formula & symmetry & method & volume per atom [Å³ per atom] \\
\hline
Ga$_{2}$Ir$_{3}$Fe$_{3}$ & I$\bar{4}$2d & r²SCAN & 13.2 \\